{"formula": "Ge2SeS", "sg": "P4/mmm", "xc": "PET-OMat-S (machine-learned potential)", "E_form [eV atom⁻¹]": -0.19}
{"formula": "SbB7P8", "sg": "Pmm2", "xc": "DFT-LDA", "remark": "doubtful: it includes the strain energy of another functional's geometry", "E_form [eV atom⁻¹]": 0.32}
{"formula": "CdS (cadmium monosulfide)", "sg": "P63mc", "case": "initial symmetry P63mc", "xc": "PET-MAD-S 1.6 (machine-learned potential)", "E_form [eV atom⁻¹]": -0.83, "expt.": "CdS (greenockite, P63mc): formation enthalpy -161.9 kJ/mol (298.15 K)"}
{"formula": "NbCrSi", "sg": "P-62m", "xc": "GGA-PBEsol", "E_form [eV atom⁻¹]": -0.56}
{"formula": "Zr6AlSiC4", "sg": "P-6m2", "xc": "DFT-LDA", "remark": "doubtful: it includes the strain energy of another functional's geometry", "E_form [eV atom⁻¹]": -0.87}
{"formula": "Zn5Sn", "sg": "R32", "xc": "PET-OMAD-S (machine-learned potential)", "E_form [eV atom⁻¹]": 0.08}
{"formula": "β-manganese monoboride", "xc": "MACE-MPA-0 (machine-learned potential)", "E_form [eV atom⁻¹]": -0.55, "expt.": "formation enthalpy -75.31 kJ/mol (298 K)"}
{"formula": "Ga4NPAs2", "sg": "Pmm2", "xc": "DFT-LDA", "remark": "doubtful: it includes the strain energy of another functional's geometry", "E_form [eV atom⁻¹]": 0.21}
{"formula": "MgCdNF", "sg": "P3m1", "xc": "SevenNet-0 (machine-learned potential)", "E_form [eV atom⁻¹]": -0.96}
{"formula": "BiGaO3", "sg": "P63/mmc", "xc": "vdW-DF2", "E_form [eV atom⁻¹]": -1.52}
{"formula": "YOBiS2", "sg": "P4/nmm", "xc": "GGA-PBE", "remark": "doubtful: it includes the strain energy of another functional's geometry", "E_form [eV atom⁻¹]": -1.69}
{"formula": "CuFe2Co2Ni7", "sg": "P-4m2", "xc": "vdW-DF-cx", "E_form [eV atom⁻¹]": -0.02}
{"formula": "GdCu4Ga8", "sg": "Fmmm", "xc": "PBE+U", "E_form [eV atom⁻¹]": -0.21}
{"formula": "OsIrS4", "sg": "P2/m", "xc": "GGA-PBE", "remark": "doubtful: it includes the strain energy of another functional's geometry", "E_form [eV atom⁻¹]": -0.27}
{"formula": "LaAsS3", "sg": "P21/m", "xc": "GGA-PBE", "E_form [eV atom⁻¹]": -1.16}
{"formula": "MgSnO3", "sg": "C2/m", "xc": "MACE-MPA-0 (machine-learned potential)", "E_form [eV atom⁻¹]": -2.19}
{"formula": "CrNbO4", "sg": "Cmmm", "xc": "GGA-PBEsol", "E_form [eV atom⁻¹]": -2.43}
{"formula": "YScGaN3", "sg": "P3m1", "xc": "DFT-LDA", "E_form [eV atom⁻¹]": -1.72}
{"formula": "Sr2HfTiO6", "sg": "I4/m", "xc": "r²SCAN", "remark": "doubtful: it includes the strain energy of another functional's geometry", "E_form [eV atom⁻¹]": -3.60}
{"formula": "YVAl6", "sg": "Cmmm", "case": "Amm2 configuration, 80% heteroatomic pairs", "xc": "r²SCAN", "remark": "doubtful: it includes the strain energy of another functional's geometry", "E_form [eV atom⁻¹]": -0.26}
{"formula": "NaBiSe2", "sg": "R-3m", "xc": "GGA-PBE", "E_form [eV atom⁻¹]": -0.74}
{"formula": "HfTiNbN3", "sg": "Cmcm", "xc": "r²SCAN", "remark": "doubtful: it includes the strain energy of another functional's geometry", "E_form [eV atom⁻¹]": -1.71}
{"formula": "Nb3AsP2", "sg": "Cm", "case": "Cm configuration, 25% heteroatomic pairs", "xc": "GGA-PBEsol", "E_form [eV atom⁻¹]": -0.98}
{"formula": "WV2S6", "case": "2D sheet", "xc": "GGA-PBE", "E_form [eV atom⁻¹]": -0.85}